Calculated properties

- PdFe2Ta [P4/mmm]: r2SCAN interband ε_2 at 0.5 eV 34, interband ε_2 at 0.75 eV 34, interband ε_2 at 1 eV 25, interband ε_2 at 1.25 eV 22, interband ε_2 at 1.5 eV 21, interband ε_2 at 2 eV 35
- Pd2BaGe3 [Cmcm]: r2SCAN interband ε_2 at 3 eV 10, interband ε_2 at 5 eV 6.7
- BaPtIn3 [P4/nmm]: r2SCAN interband ε_2 at 3 eV 13, interband ε_2 at 5 eV 4.2
- HfTiBiAs [P-6m2]: r2SCAN interband ε_2 at 0.5 eV 57, interband ε_2 at 0.75 eV 42, interband ε_2 at 1 eV 32, interband ε_2 at 1.25 eV 24, interband ε_2 at 1.5 eV 19, interband ε_2 at 2 eV 18
- Ag2Ca4N [I41/amd]: r2SCAN interband ε_2 at 0.5 eV 36, interband ε_2 at 0.75 eV 20, interband ε_2 at 1 eV 8.3, interband ε_2 at 1.25 eV 4.8, interband ε_2 at 1.5 eV 1.6, interband ε_2 at 2 eV 10
- Al3MgCa2 [R-3m]: r2SCAN interband ε_2 at 0.5 eV 38, interband ε_2 at 0.75 eV 39, interband ε_2 at 1 eV 29, interband ε_2 at 1.25 eV 23, interband ε_2 at 1.5 eV 16, interband ε_2 at 2 eV 17
- La3Rh3Zn [Cmcm]: r2SCAN interband ε_2 at 0.5 eV 72, interband ε_2 at 0.75 eV 47, interband ε_2 at 1 eV 37, interband ε_2 at 1.25 eV 26, interband ε_2 at 1.5 eV 23, interband ε_2 at 2 eV 22
- Al5ZnRu6 [Immm]: r2SCAN interband ε_2 at 3 eV 11, interband ε_2 at 5 eV 5.4